DFT results

* magnesium cadmium oxide (MgCdO2) (space group I-42d, #122), at 12 GPa: DD-r²SCANH calculated band gap 4.05 eV
* magnesium cadmium sulfide (MgCd3S4) (space group I-42m, #121): AM05 formation energy -0.80 eV atom⁻¹
* InBAl2Sb4 (space group I-4, #82): r2SCAN (remark: without LO-TO splitting) highest optical phonon frequency at Γ 503 cm^-1
* lead oxide (PbO2) (space group C2/m, #12), at 3 GPa: N12 DOS near E_F (about ±0.2 eV) 0.126 states/eV per atom
* Be2Cd2SeS3 (space group Pm): PBEsol shear modulus (VRH average) 31.32 GPa, Young's modulus (Voigt–Reuss–Hill average) 81.79 GPa, ν_VRH 0.306, isotropic aggregate V_P 5.013 km s⁻¹, polycrystalline shear wave velocity 2.652 km s⁻¹
* HfSi2GeO8 (space group Cmm2, #35): r2SCAN harmonic average of the effective mass of holes over crystal directions 1.689 m_e
* Ba-Pt compound BaPt3 (space group R-3m, #166): MACE-MPA-0 (machine-learned potential) (remark: without LO-TO splitting) highest optical phonon frequency at Γ 161 cm^-1
* Mg-Zn-Zr-Rh compound Mg3ZnZr4Rh4 (space group I4mm, #107): HSEsol calculated band gap 0.00 eV
* Ga4AlP4As (space group I-4m2, #119): r²SCAN+SOC calculated lowest direct band-gap energy E_dir 1.672 eV
* Hf2NbVN2 (space group Pm): HSE06 DOS near E_F (about ±0.2 eV) 0.253 states/eV per atom
* ZnGe4O9 (space group C2, #5): HISS lowest zone-center optical phonon frequency (negative if imaginary) -95.15 cm^-1
* Al2BN2P (space group Imm2, #44): PBEsol (remark: doubtful) total (electronic + ionic) dielectric constant 10.9